| Compound | Space group | Functional | Result |
|---|---|---|---|
| CeYO2S | #156 | r2SCAN shifted to the HSE06 gap | refractive index at long wavelengths 2.13; electronic permittivity 4.53; refractive index at 589 nm 2.22; birefringence at long wavelengths 0.023; birefringence at 589 nm 0.060; onset of direct absorption at 1 per μm 2.70 eV |
| La2O2(O2) | #38 | r2SCAN shifted to the HSE06 gap | refractive index at long wavelengths 1.96; electronic permittivity 3.85; refractive index at 589 nm 2.00; birefringence at long wavelengths 0.107; birefringence at 589 nm 0.112; Abbe number 41 |